DFT results

Within RPBE//r²SCAN+rVV10, the etch step COF2(g) → COF (on 1 Cu and 1 O) + F (on 2 Cu), with the surface's Cu-Cu formed, and Cu-Cu, Cu-Cu, Cu-O and Cu-O parted (COF2 breaking its C-F bond) on bare (111) facet of Cu2O (cell area 1.24 nm²) (remark: not checked against measurements; the reference surface relaxed to a lower form; the surface is metastable, as it has a lower form) is found to have a reaction energy referenced to the separated reactants of -1.09 eV. Within rev-vdW-DF2, the band of the O-C stretch of CH3 bonded to O (the 2nd highest in wavenumber of 3 such; one mode per cell) at the reacting site before the step O-Hf(OMe)3* → O-HfH(OMe)2* + H2C=O (earlier: Hf(OMe)4 monomer binds at O-H and loses OMe as MeOH) on hydroxylated (101) face of α-cristobalite SiO2 with 4.9 OH nm⁻² present as single silanols (simulation cell of 1.6 nm²) is found to have an avg. bond length (stretching bonds) of 1.422 Å. N on P's site next to a vacancy of P in zinc-blende InP (F-43m) (charge +1, C1 symmetry) was studied in RPBE at r²SCAN's lattice (remark: the structure may be metastable in r2SCAN), where its shortest defect bond length d_N-In from a single-k-point calculation in the 64-site supercell equals 2.176 Å. Within r²SCAN+rVV10, the Ru/o-ZrO2/Ru stack in short circuit ((001)-oriented Pca2_1 film, (0001)-oriented metal) (8 cation planes thick, hcp Ru strained to fit the film, abrupt single-domain model, polarization counted from cubic fluorite, polarized from bottom to top, with one O moved from the film's outermost layer into the electrode at the bottom interface, one per 80 Å², neutral cell) (remark: not checked against measurements; the electrode is strained by up to 5.5%) is found to have a defect-to-bottom-electrode electron transfer (Bader, electrode atoms only) of -0.03, an electrons transferred from defect to top-electrode atoms (Bader) of 0.03, a Bader charge of the displaced O of -0.91 e and a distance the moved O sits past the electrode's first metal plane of 0.51 Å. the reaction Ir(cod)(Cp)* + O* → Ir(cyclo[CCHCHCHCH])(cod)* + OH* on Ir(211) precovered with 7.7 O per nm² (1.82 nm² cell, cod: 1,5-cyclooctadiene) was studied in rev-vdW-DF2 (remark: this method missed its lab check on clean surfaces' barriers; the barrier may be too low, as DFT didn't follow the whole path; the clean surface was searched harder than the layer; it binds differently on the clean surface; the clean surface's cell may differ in width), where its E_TS(covered) − E_TS(clean), both relative to the gas phase equals 2.45 eV. adsorbed Pd atom (Pd_ad) on free-standing monolayer 1T-ZrS2 was studied in rev-vdW-DF2 (remark: not checked against measurements), where its binding energy of the free neutral atom to the sheet (positive if bound) equals 3.67 eV. a free-standing (010) film of 2 cation layers cut from polar orthorhombic (Pca21) HfO2 (polar axis c, with 2 H2O taken up on each face per 26 Å² cell) was studied in r²SCAN+rVV10 (remark: not checked against measurements), where its diagonal component of the surface stress tensor along the 5.04 Å cell edge (tension positive) equals -1.36 N/m. An O atom (bonded to 2 Ga and 1 Zn; 1.98 Å from the defect) at an O vacancy (charge +2; the missing O was bonded to 2 Ga and 1 Zn; nearest metals Ga at 1.8 Å, Zn at 2.5 Å, Ga at 2.6 Å, Ga at 2.7 Å and Ga at 3.4 Å) in amorphous Ga-Zn-O with Ga:Zn = 1:1 was studied in LAK on r²SCAN geometries (remark: such values missed their lab check; a learned potential made the glass; includes a lasting rearrangement of the glass), where its ¹⁷O quadrupolar coupling constant C_Q equals 5.27 MHz. Within HSE06-D3(BJ)//r²SCAN+rVV10, the reaction Ga(NMe2)* + Cl* + HNMe2(g) → Ga(NMe2)2* + HCl(g) at a top Ga atom (originally bonded to 3 N and 2 Cl) on GaN(0001), with three Cl for every four top Ga atoms (1.05 nm² cell) (remark: not checked against measurements; a state may be metastable; the polar slab has an unscreened field) is found to have a ligand-uptake reaction energy of 2.29 eV. the surface step SiH3OC(CH3)(CHC(CH3)(O))* → SiH2OC(CH3)(CHC(CH3)(O))* + H* on the Rh(100) surface was studied in harmonic transition-state theory on RPBE//rev-vdW-DF2 (remark: it probably has a faster way to split; no saddle, as the path falls straight to the products; a reactant or product has no intact minimum; further bonds break past the saddle), where its 300 °C reverse rate constant per site at unit coverages, log10(k/s⁻¹) equals -0.5. Within r2SCAN, V_Sc–H_i in cubic Sc2O3 (charge -2, C1 symmetry, local vibrational mode: the 2nd highest of 3, a bend or wag of H across its bond to O) is found to have a harmonic isotopic shift on replacing ¹⁶O with ¹⁸O at a site 0.98 Å from the defect's H of -1.7 1/cm. the reaction iPr-amd* → CH3CH(CH3)NCCH3* + CH3CH(CH3)N* on Al-terminated NiAl(100) (iPr-amd: N,N'-diisopropylacetamidinate) was studied in rev-vdW-DF2 (remark: not checked against measurements), where its reaction energy at infinite separation of the adsorbed species equals -0.56 eV. Within harmonic transition-state theory on RPBE//rev-vdW-DF2, the surface reaction CH4* → CH3* + H* over η2-CuAl(001) (Al/Cu termination, b < c < a setting) is found to have a log10 of the forward rate constant in s⁻¹ at 200 °C of -5.4, a log10 of the forward rate constant in s⁻¹ at 300 °C of -2.7, a log10 of the forward rate constant in s⁻¹ at 400 °C of -0.8, a 300 °C reverse rate constant per site at unit coverages, log10(k/s⁻¹) of -0.3 and a log10 of the reactive uptake coefficient per gas-surface collision at T = 300 °C of -15.5. Within TASK on r²SCAN geometries, AlP (space group F-43m) doped with 3.8×10²⁰ cm⁻³ Si occupying 1.56% of the Al sublattice (neutral dopants in a periodic supercell, undoped r2SCAN lattice parameters, without SOC) (remark: not checked against measurements) is found to have a height of the Fermi level above the conduction band bottom in the undoped crystal with the same free-electron density and a uniform neutralising background of 0.247 eV. A Ni_Rh center in cubic AlRh (Pm-3m) was studied in PBEsol on r²SCAN geometries (remark: not checked against measurements), where its defect formation energy of dissolved Ni, chemical potentials fixed by bulk Ni and bulk Rh equals 1.17 eV. Within ωB97M-V/C-PCM//B3LYP-D4, hydrolytic cleavage of the germanium–oxygen bond of the GeO2 model compound Ge(OH)3-OGe(OH)3 by H2O in an aqueous medium (no added explicit water, 1 mol L⁻¹ etchant, direct reaction path bypassing any adduct) (remark: this method missed its lab check; the change with temperature is unreliable) is found to have a log10 of the pseudo-first-order Eyring rate constant per bond in s⁻¹ at 80 °C in pure water of -3.2 and a log10 of the pseudo-first-order Eyring rate constant per bond in s⁻¹ at 160 °C in pure water of -1.2.